DFT results

We ran LAK on a TiN(111)/a-HfO2/TiN(111) MIM stack with an additional O areal density of 5.2 nm⁻² (interface no. 1) (remark: one small model of the interface; the same calculation in HSE06 failed its lab check) and found that its barrier for electron emission from the metal Fermi level to the oxide conduction band edge is 0.39 eV.